Simulation summary

formula, case, method, remark, result
oxygen vacancy (V_O) in amorphous indium gallium zinc oxide with In:Ga:Zn = 2:1:1, -, HSE06, a learned potential made the glass; not checked against measurements, "σ_Em,LR over samples, from the deepest site, q = +2 0.20 eV"
[Cu(N2H4)(H2O)2]+ in aqueous media, "T-shaped, singlet, ligand bound by 1 amine N; ligand, in any protonation state: hydrazine", ωB97M-V/SMD//B3LYP-D4 with no outer waters, -, Cu–N(amine) Wiberg bond index 0.26; minimum Cu–water Wiberg bond order 0.04; max. WBI(Cu–OH2) 0.19
Ni-doped Σ9 (114)[1-10] symmetric tilt grain boundary in bcc W, one solute atom per 0.85 nm², r2SCAN, only its sign was checked against measurements, "change in ideal work of separation per segregant atom, Rice-Wang thermodynamic model, segregant remaining at its as-fractured site (negative if embrittling) -0.48 eV; change in the Griffith work of interfacial separation due to the solute (solute left at the site where cleavage finds it) -0.09 J/m^2"
gas-phase reaction RuO4 + Si(CH3)(OSiH3)3 → RuO3(OSi(OSiH3)3)(CH3), second reactant: a molecular model of a methyl; surface modeled: a low-k organosilicate, r²SCAN-D4//ωB97X-D3(BJ), "not checked against measurements; a species has a lower, rearranged form", ΔH of reaction at 298 K -10.7 kJ mol⁻¹